DFT results

[HSE06 on r²SCAN geometries] amorphous InGaZnO4 of low density (4.75 g/cm³), O atom (bonded to 1 In, 1 Ga and 1 Zn; 2.70 Å from the defect) at an O vacancy holding one H (charge +1; as H on metal; the missing O was bonded to 1 In and 2 Ga; nearest metals In at 2.0 Å, Ga at 2.7 Å, Ga at 2.9 Å, Zn at 3.2 Å and Zn at 3.3 Å) (remark: such values missed their lab check; a learned potential made the glass; includes a lasting rearrangement of the glass): nuclear quadrupole coupling constant C_Q of ¹⁷O = 5.71 MHz